DFT results

Within r²SCAN, Cs2Li3GaO4 (space group Ibam) is found to have a static permittivity of 11.8.
rhombohedral BaGa2Sb2O7 (space group R32) was studied in HSE, where its static permittivity equals 13.4.